Computed values

At the r2SCAN+rVV10 level, monoclinic C$_{8}$H$_{20}$F$_{4}$O$_{4}$Te [P2$_{1}$] shows a m*$_{DOS}$ (electrons) of 16 m_e, an effective density of states for electrons at T = 300 K of 1.6e+21 cm^-3, an energy distance from the lowest conduction band to the next of 0.00 eV, a hole effective mass m$_{h}$* of 14 m_e, a valence-band density-of-states effective mass of 9.5 m_e and an effective density of states in the valence band at 300 K of 7.3e+20 cm^-3.
At the r2SCAN+rVV10 level, triclinic BiKCl$_{6}$ [P1] shows a m*$_{DOS}$ (electrons) of 13 m_e, an effective density of states for electrons at T = 300 K of 1.1e+21 cm^-3, an energy distance from the lowest conduction band to the next of 1.32 eV, a hole effective mass m$_{h}$* of 1.9 m_e, a valence-band density-of-states effective mass of 3.6 m_e and an effective density of states in the valence band at 300 K of 1.7e+20 cm^-3.
At the r2SCAN+rVV10 level, orthorhombic C$_{4}$H$_{4}$BaO$_{6}$ [P2$_{1}$2$_{1}$2$_{1}$] shows a m*$_{DOS}$ (electrons) of 7.8 m_e, an effective density of states for electrons at T = 300 K of 5.5e+20 cm^-3, an energy distance from the lowest conduction band to the next of 0.00 eV, a hole effective mass m$_{h}$* of 9.5 m_e, a valence-band density-of-states effective mass of 12 m_e and an effective density of states in the valence band at 300 K of 1.1e+21 cm^-3.
According to r2SCAN+U+rVV10, CsMnI3 [P63/mmc] has a m*$_{DOS}$ (electrons) of 1.2 m_e, an effective density of states for electrons at T = 300 K of 3.4e+19 cm^-3, an energy of the next same-spin conduction band above the lowest conduction band of 0.01 eV, a hole effective mass m$_{h}$* of 1.9 m_e, a valence-band density-of-states effective mass of 4.4 m_e and an effective density of states in the valence band at 300 K of 2.3e+20 cm^-3.
At the r2SCAN meta-GGA level, monoclinic Hf$_{3}$Ca$_{2}$O$_{8}$ [C2/m] shows a m*$_{DOS}$ (electrons) of 1.1 m_e, an effective density of states for electrons at T = 300 K of 3e+19 cm^-3, an energy distance from the lowest conduction band to the next of 0.33 eV, a hole effective mass m$_{h}$* of 2.8 m_e, a valence-band density-of-states effective mass of 6.8 m_e and an effective density of states in the valence band at 300 K of 4.4e+20 cm^-3.
At the r2SCAN+rVV10 level, rhombohedral PuAg$_{2}$NaCl$_{6}$ [R$\bar{3}$] shows a m*$_{DOS}$ (electrons) of 16 m_e, an effective density of states for electrons at T = 300 K of 1.5e+21 cm^-3, an energy of the next same-spin conduction band above the lowest conduction band of 0.00 eV, a spin splitting between the conduction band edges of 1.50 eV, a valence-band density-of-states effective mass of 21 m_e and an effective density of states in the valence band at 300 K of 2.4e+21 cm^-3.
At the r2SCAN+U level, trigonal Mn$_{2}$MgRb$_{3}$F$_{9}$ [P$\bar{3}$m1] shows a m*$_{DOS}$ (electrons) of 0.49 m_e, an effective density of states for electrons at T = 300 K of 8.7e+18 cm^-3, an energy of the next same-spin conduction band above the lowest conduction band of 0.85 eV, a hole effective mass m$_{h}$* of 29 m_e, a valence-band density-of-states effective mass of 37 m_e and an effective density of states in the valence band at 300 K of 5.7e+21 cm^-3.
According to r2SCAN meta-GGA, PrDyS3 [Pnma] has a m*$_{DOS}$ (electrons) of 0.39 m_e, an effective density of states for electrons at T = 300 K of 6.2e+18 cm^-3, an energy distance from the lowest conduction band to the next of 0.61 eV, a hole effective mass m$_{h}$* of 0.97 m_e, a valence-band density-of-states effective mass of 1.5 m_e and an effective density of states in the valence band at 300 K of 4.8e+19 cm^-3.
According to r2SCAN meta-GGA, Ba2BeO3 [Cmce] has a m*$_{DOS}$ (electrons) of 1.6 m_e, an effective density of states for electrons at T = 300 K of 5.1e+19 cm^-3, an energy distance from the lowest conduction band to the next of 0.00 eV, a hole effective mass m$_{h}$* of 2.0 m_e, a valence-band density-of-states effective mass of 4.3 m_e and an effective density of states in the valence band at 300 K of 2.2e+20 cm^-3.
According to r2SCAN meta-GGA, cubic WZnBa$_{2}$O$_{6}$ [Fm$\bar{3}$m] has a m*$_{DOS}$ (electrons) of 3.6 m_e, an effective density of states for electrons at T = 300 K of 1.7e+20 cm^-3, an energy distance from the lowest conduction band to the next of 0.65 eV, a hole effective mass m$_{h}$* of 1.0 m_e, a valence-band density-of-states effective mass of 9.6 m_e and an effective density of states in the valence band at 300 K of 7.4e+20 cm^-3.
At the r2SCAN+rVV10 level, monoclinic SnThK$_{2}$S$_{4}$ [P2/m] shows a m*$_{DOS}$ (electrons) of 1.3 m_e, an effective density of states for electrons at T = 300 K of 3.6e+19 cm^-3, an energy distance from the lowest conduction band to the next of 0.46 eV, a hole effective mass m$_{h}$* of 0.69 m_e, a valence-band density-of-states effective mass of 1.0 m_e and an effective density of states in the valence band at 300 K of 2.5e+19 cm^-3.
At the r2SCAN+rVV10 level, GeSe [I4/m] shows a m*$_{DOS}$ (electrons) of 0.37 m_e, an effective density of states for electrons at T = 300 K of 5.6e+18 cm^-3, an energy distance from the lowest conduction band to the next of 0.77 eV, a hole effective mass m$_{h}$* of 0.92 m_e, a valence-band density-of-states effective mass of 5.3 m_e and an effective density of states in the valence band at 300 K of 3.1e+20 cm^-3.
At the r2SCAN meta-GGA level, monoclinic LiSbB$_{2}$O$_{6}$ [P2$_{1}$/c] shows a m*$_{DOS}$ (electrons) of 1.4 m_e, an effective density of states for electrons at T = 300 K of 4.2e+19 cm^-3, an energy distance from the lowest conduction band to the next of 0.68 eV, a hole effective mass m$_{h}$* of 5.8 m_e, a valence-band density-of-states effective mass of 10 m_e and an effective density of states in the valence band at 300 K of 8.2e+20 cm^-3.
At the r2SCAN+rVV10 level, cubic AuSrBaP [F$\bar{4}$3m] shows a m*$_{DOS}$ (electrons) of 0.91 m_e, an effective density of states for electrons at T = 300 K of 2.2e+19 cm^-3, an energy distance from the lowest conduction band to the next of 1.13 eV, a hole effective mass m$_{h}$* of 0.34 m_e, a valence-band density-of-states effective mass of 1.6 m_e and an effective density of states in the valence band at 300 K of 5.1e+19 cm^-3.
According to r2SCAN meta-GGA, SrSnO3 [R-3c] has a m*$_{DOS}$ (electrons) of 0.34 m_e, an effective density of states for electrons at T = 300 K of 5.1e+18 cm^-3, an energy distance from the lowest conduction band to the next of 3.64 eV, a hole effective mass m$_{h}$* of 1.8 m_e, a valence-band density-of-states effective mass of 4.3 m_e and an effective density of states in the valence band at 300 K of 2.3e+20 cm^-3.
At the r2SCAN+rVV10 level, rhombohedral SrBaNI [R$\bar{3}$m] shows a m*$_{DOS}$ (electrons) of 1.3 m_e, an effective density of states for electrons at T = 300 K of 3.8e+19 cm^-3, an energy distance from the lowest conduction band to the next of 0.25 eV, a hole effective mass m$_{h}$* of 5.8 m_e, a valence-band density-of-states effective mass of 9.8 m_e and an effective density of states in the valence band at 300 K of 7.7e+20 cm^-3.
At the r2SCAN+U+rVV10 level, scacchite (MnCl$_{2}$) [R$\bar{3}$m] shows a m*$_{DOS}$ (electrons) of 6.2 m_e, an effective density of states for electrons at T = 300 K of 3.9e+20 cm^-3, an energy of the next same-spin conduction band above the lowest conduction band of 0.89 eV, a hole effective mass m$_{h}$* of 2.9 m_e, a valence-band density-of-states effective mass of 5.9 m_e and an effective density of states in the valence band at 300 K of 3.6e+20 cm^-3.
According to r2SCAN+rVV10, Rb2Yb2SbP [P4mm] has a m*$_{DOS}$ (electrons) of 0.95 m_e, an effective density of states for electrons at T = 300 K of 2.3e+19 cm^-3, an energy distance from the lowest conduction band to the next of 0.23 eV and an energy separation ΔE to the next valence band of 0.00 eV.
At the r2SCAN+U level, RbSrMoF6 [No. 74] shows a m*$_{DOS}$ (electrons) of 1.1 m_e, an effective density of states for electrons at T = 300 K of 2.8e+19 cm^-3, an energy of the next same-spin conduction band above the lowest conduction band of 0.74 eV, a spin splitting between the conduction band edges of 0.17 eV, a valence-band density-of-states effective mass of 25 m_e and an effective density of states in the valence band at 300 K of 3.2e+21 cm^-3.
According to r2SCAN meta-GGA, orthorhombic LaBaON [Pca2$_{1}$] has a m*$_{DOS}$ (electrons) of 0.46 m_e, an effective density of states for electrons at T = 300 K of 7.9e+18 cm^-3, an energy distance from the lowest conduction band to the next of 0.29 eV, a hole effective mass m$_{h}$* of 2.0 m_e, a valence-band density-of-states effective mass of 2.0 m_e and an effective density of states in the valence band at 300 K of 7.3e+19 cm^-3.
At the r2SCAN+U level, tetragonal MnSr$_{3}$O$_{5}$ [I4/mcm] shows a m*$_{DOS}$ (electrons) of 28 m_e, an effective density of states for electrons at T = 300 K of 3.6e+21 cm^-3, an energy of the next same-spin conduction band above the lowest conduction band of 0.00 eV, a hole effective mass m$_{h}$* of 3.6 m_e, a valence-band density-of-states effective mass of 4.9 m_e and an effective density of states in the valence band at 300 K of 2.7e+20 cm^-3.
According to r2SCAN meta-GGA, tetragonal CuRb$_{2}$F$_{5}$ [P4/mmm] has a m*$_{DOS}$ (electrons) of 12 m_e, an effective density of states for electrons at T = 300 K of 9.8e+20 cm^-3, an energy of the next same-spin conduction band above the lowest conduction band of 0.74 eV, a valence-band density-of-states effective mass of 31 m_e, an effective density of states in the valence band at 300 K of 4.3e+21 cm^-3 and an energy separation to the next valence band of the same spin of 0.67 eV.
At the r2SCAN meta-GGA level, FrAsBrF3 [C2/m] shows a m*$_{DOS}$ (electrons) of 4.1 m_e, an effective density of states for electrons at T = 300 K of 2.1e+20 cm^-3, an energy distance from the lowest conduction band to the next of 0.02 eV, a hole effective mass m$_{h}$* of 2.8 m_e, a valence-band density-of-states effective mass of 6.4 m_e and an effective density of states in the valence band at 300 K of 4e+20 cm^-3.
At the r2SCAN+rVV10 level, Ga4SnTe7 [Pc] shows a m*$_{DOS}$ (electrons) of 0.64 m_e, an effective density of states for electrons at T = 300 K of 1.3e+19 cm^-3, an energy distance from the lowest conduction band to the next of 0.00 eV, a hole effective mass m$_{h}$* of 0.72 m_e, a valence-band density-of-states effective mass of 1.1 m_e and an effective density of states in the valence band at 300 K of 2.9e+19 cm^-3.
According to r2SCAN+rVV10, trigonal NpInLiBr$_{6}$ [P$\bar{3}$1c] has a m*$_{DOS}$ (electrons) of 12 m_e, an effective density of states for electrons at T = 300 K of 1e+21 cm^-3, an energy of the next same-spin conduction band above the lowest conduction band of 0.00 eV, a hole effective mass m$_{h}$* of 1.3 m_e, a valence-band density-of-states effective mass of 1.2 m_e and an effective density of states in the valence band at 300 K of 3.2e+19 cm^-3.
According to r2SCAN meta-GGA, monoclinic LuRb$_{3}$F$_{6}$ [C2/m] has a m*$_{DOS}$ (electrons) of 0.53 m_e, an effective density of states for electrons at T = 300 K of 9.7e+18 cm^-3, an energy distance from the lowest conduction band to the next of 2.51 eV and an energy separation ΔE to the next valence band of 0.00 eV.
At the r2SCAN+rVV10 level, tetragonal Cd$_{2}$SiS$_{4}$ [I$\bar{4}$2m] shows a m*$_{DOS}$ (electrons) of 0.27 m_e, an effective density of states for electrons at T = 300 K of 3.4e+18 cm^-3, an energy distance from the lowest conduction band to the next of 1.47 eV, a hole effective mass m$_{h}$* of 0.91 m_e, a valence-band density-of-states effective mass of 1.4 m_e and an effective density of states in the valence band at 300 K of 4.1e+19 cm^-3.
According to r2SCAN+rVV10, NbHSe2 [R3m] has a m*$_{DOS}$ (electrons) of 2.1 m_e, an effective density of states for electrons at T = 300 K of 7.7e+19 cm^-3, an energy distance from the lowest conduction band to the next of 0.78 eV, a hole effective mass m$_{h}$* of 1.1 m_e, a valence-band density-of-states effective mass of 2.7 m_e and an effective density of states in the valence band at 300 K of 1.1e+20 cm^-3.
According to r2SCAN+U, monoclinic CoLiNa$_{3}$TeO$_{6}$ [C2] has a m*$_{DOS}$ (electrons) of 0.33 m_e, an effective density of states for electrons at T = 300 K of 4.7e+18 cm^-3, an energy of the next same-spin conduction band above the lowest conduction band of 0.95 eV, a spin splitting between the conduction band edges of 0.05 eV, a hole effective mass m$_{h}$* of 11 m_e and a valence-band density-of-states effective mass of 11 m_e.
At the r2SCAN meta-GGA level, tetragonal Y$_{2}$O$_{6}$Se [I4$_{1}$/acd] shows a m*$_{DOS}$ (electrons) of 0.80 m_e, an effective density of states for electrons at T = 300 K of 1.8e+19 cm^-3, an energy distance from the lowest conduction band to the next of 0.21 eV, a hole effective mass m$_{h}$* of 2.2 m_e, a valence-band density-of-states effective mass of 8.3 m_e and an effective density of states in the valence band at 300 K of 6e+20 cm^-3.
At the r2SCAN+rVV10 level, monoclinic YLa$_{2}$Rb$_{3}$Se$_{6}$ [C2/m] shows a m*$_{DOS}$ (electrons) of 1.4 m_e, an effective density of states for electrons at T = 300 K of 4.3e+19 cm^-3, an energy distance from the lowest conduction band to the next of 0.24 eV, a hole effective mass m$_{h}$* of 1.0 m_e, a valence-band density-of-states effective mass of 1.8 m_e and an effective density of states in the valence band at 300 K of 6.2e+19 cm^-3.
According to r2SCAN+rVV10, CsSnAsBr6 [P312] has a m*$_{DOS}$ (electrons) of 0.89 m_e, an effective density of states for electrons at T = 300 K of 2.1e+19 cm^-3, an energy distance from the lowest conduction band to the next of 0.26 eV, a hole effective mass m$_{h}$* of 18 m_e, a valence-band density-of-states effective mass of 19 m_e and an effective density of states in the valence band at 300 K of 2.1e+21 cm^-3.